Calculated properties

compound; symmetry; method; real part ε_1 of the complex permittivity for 633 nm light; imaginary part of the relative permittivity at 633 nm
ReTc2N; P-6m2; DFT-r2SCAN; 24; 27
VNi15Si4; P4/mmm, No. 123; DFT-r2SCAN; -13; 34